DFT results

GaIn3Te2Se2 (space group No. 8), atomically thin sheet, N = 2 layers by r2SCAN+D4 (remark: doubtful) → ionization potential 5.5 eV
Sc2InN3 (space group Immm), (010) surface, 9.1 Å film by PBE → ionization potential 3.9 eV